First-principles data

TiRu2MoN4 in P-3m1, at 12 GPa by LAK => density of states within about 0.2 eV of the Fermi energy 0.794 states/eV per atom
Mo5VGe2 in P-4m2 by DFT (LDA) => density of states within about 0.2 eV of the Fermi energy 0.517 states/eV per atom
Ge4SSeTe2 in I-42m by DFT-PBEsol => density of states within about 0.2 eV of the Fermi energy 0.412 states/eV per atom
Ga4NiCo2Y in R-3m by hybrid DFT (HSE06) => density of states within about 0.2 eV of the Fermi energy 0.372 states/eV per atom
TlFeSe2 in C2/m, -2% uniaxial strain along [010] by hybrid DFT (HSE06) (remark: not the ground state; doubtful: this method may have relaxed the cell to another structure than the given one) => density of states within about 0.2 eV of the Fermi energy 0.170 states/eV per atom
Nb2TiGe2 in P4/mbm by DFT (r2SCAN) => density of states within about 0.2 eV of the Fermi energy 0.310 states/eV per atom
AlCuNiIr in P4mm by AM05 => density of states within about 0.2 eV of the Fermi energy 0.691 states/eV per atom, average vF 3.093 10⁵ m/s
Ni5Fe in Cmmm by mBEEF => density of states within about 0.2 eV of the Fermi energy 0.638 states/eV per atom, near-EF spin polarization -52.34 %, max. atomic spin moment ms 3.094 μ_B
NiZn7Pt in Fmm2 by DFT (r2SCAN) => density of states within about 0.2 eV of the Fermi energy 0.302 states/eV per atom, GH 38.61 GPa, VRH-averaged elastic modulus E 105.0 GPa, Poisson's ratio (Voigt–Reuss–Hill average) 0.359, longitudinal sound speed in the polycrystalline material 4.255 km/s, polycrystalline transverse sound velocity 1.994 km/s
NiPt2Co in P4/mmm by DFT-PBEsol => density of states within about 0.2 eV of the Fermi energy 1.194 states/eV per atom, average vF 3.336 10⁵ m/s, near-EF spin polarization -45.58 %, max. atomic spin moment ms 1.871 μ_B, M_orb for the most magnetic atomic species 0.070 μ_B
Zn3CoCa in Pm-3m, on the lattice of BaCoZn3 by DFT-PBEsol => density of states within about 0.2 eV of the Fermi energy 0.470 states/eV per atom, max. atomic spin moment ms 0.000 μ_B
WPd2Ag in P4/mmm, at 16 GPa by DFT (r2SCAN) => density of states within about 0.2 eV of the Fermi energy 0.855 states/eV per atom, average vF 4.139 10⁵ m/s
In5Ni2Zr in I4/mmm by SOGGA => density of states within about 0.2 eV of the Fermi energy 0.367 states/eV per atom
Os3Cr in Pmmn by hybrid DFT (HSE06) => density of states within about 0.2 eV of the Fermi energy 0.598 states/eV per atom, GH 226.9 GPa, VRH-averaged elastic modulus E 575.3 GPa, Poisson's ratio (Voigt–Reuss–Hill average) 0.268, longitudinal sound speed in the polycrystalline material 6.046 km/s, polycrystalline transverse sound velocity 3.405 km/s
Sn2HfTe6 in C2/m, -1% uniaxial strain along [001] by HSE06+D3(BJ) (remark: doubtful) => density of states within about 0.2 eV of the Fermi energy 0.290 states/eV per atom
BiZnBaSb in I4/mmm by r²SCAN+SOC => density of states within about 0.2 eV of the Fermi energy 0.202 states/eV per atom